With HSE06, we obtain for manganese aluminum oxide (Mn2AlO6) (P-31m) a magnetic moment of 0.6 μB/atom.
With PBEsol, we obtain for the (11-20) surface of VO (R-3m) (9.2 Å film) (remark: doubtful) a magnetic moment of 0.1 μB/atom.